First-principles data

1. HfAg₂BaSe₃S (P1): GGA-PBEsol atomic volume 26 Å3/atom
2. AgPd₂Ba₂ (C2/m): AM05 atomic volume 26 Å3/atom